First-principles data

| formula | space group | theory | result |
|---|---|---|---|
| TiWInC | P63mc | LAK | density of states within about 0.2 eV of the Fermi level 0.401 states/eV per atom |
| Ti2WNbRu4 | P4/mmm, no. 123 | DFT (r2SCAN) | density of states within about 0.2 eV of the Fermi level 1.308 states/eV per atom |
| ZrAl2Ge | I4/mmm | hybrid DFT (HSE06) | density of states within about 0.2 eV of the Fermi level 0.327 states/eV per atom; mean Fermi velocity 5.960 10⁵ m/s |
| TaAl | Cmcm, no. 63 | hybrid DFT (HSE06) | density of states within about 0.2 eV of the Fermi level 0.329 states/eV per atom; mean Fermi velocity 6.508 10⁵ m/s |